Task: estimate the GGA-PBEsol result for LiMgGe (F-43m, #216).
Answer: calculated band gap 0.00 eV

Q: What does r²SCAN give for RbKO (Pnma, #62)?
A: The volume is 21.3 Å³ per atom.

Q: What does GGA-PBEsol give for ZrNi2Si2 (I4/mmm)?
A: The formation energy is -0.90 eV per atom.

Q: What does Boltzmann equation in PBEsol give for SrNb2S4 (Imm2, #44) (temperature: 300)?
A: The mean lattice thermal conductivity at 300 K by the Boltzmann equation in PBEsol is 10.00 W/(m K).

Q: What does HSE give for Rb2CaH4 (I4/mmm, #139)?
A: The calculated least direct gap is 4.43 eV.

Task: estimate the GGA-PBEsol result for TaIr (P4/mmm, #123).
Answer: rise of pressure for each kelvin at fixed volume and 300 K by PBEsol 6.19 MPa/K and absolute value of the mean linear thermal expansion at 300 K by PBEsol 7.0 10⁻⁶/K

Task: estimate the r2SCAN+rVV10 result for CsLa2GeCl2 (P-3m1, #164).
Answer: volume 31.7 Å³ per atom

Q: What does a calculation of effective masses (r2SCAN on HSE06's structure, without spin-orbit coupling) give for In2ZrSi3O9 (P63/m, #176)?
A: The distance from the holes' edge to the other spin's is 0.00 eV.